Calculated properties

Calculations on the gas-phase dissociation HfCl3(OEt) → HfCl2(OEt) + Cl with CCSD(T)//ωB97X-D3(BJ) (remark: not checked against measurements) yield a BDE at 0 K of 5.28 eV.
With CCSD(T)//ωB97X-D3(BJ), we obtain for the gas-phase dissociation SiF(NMe2)2 → SiF(NMe2) + NMe2 (remark: not checked against measurements) a BDE at 0 K of 1.90 eV.
Calculations on the gas-phase dissociation CoCp(CO)(thf) → CoCp(CO) + THF (thf: tetrahydrofuran) with ωB97M-V//ωB97X-D3(BJ) (remark: not checked against measurements; the double hybrid and the other functionals disagree; a ground state's spin is unsure) yield a BDE at 0 K of 0.50 eV.
Calculations on the dissociation of HfCl4(OH2) into HfCl3(OH2) and Cl in the gas phase with CCSD(T)//ωB97X-D3(BJ) (remark: not checked against measurements) yield a BDE at 0 K of 5.12 eV.
With CCSD(T)//ωB97X-D3(BJ), we obtain for the gas-phase dissociation MoCl3(OEt) → MoCl2(OEt) + Cl (remark: not checked against measurements) a BDE at 0 K of 3.34 eV.
Calculations on the gas-phase dissociation FeCpEt(CO)2 → FeCpEt(CO) + CO with ωB97M-V//ωB97X-D3(BJ) (remark: not checked against measurements; a ground state's spin is unsure) yield a BDE at 0 K of 1.14 eV.